Simulation summary

formula & space group & method & remark & energy of mixing ΔE$_{mix}$ (reference states: Bi$_2$Te$_3$ and Sb$_2$Te$_3$, both in space group R3m) [meV/atom] \\
\hline
BiSb$_3$Te$_6$ & No. 8 & HISS & doubtful: it includes the strain energy of another functional's geometry & 0.167 \\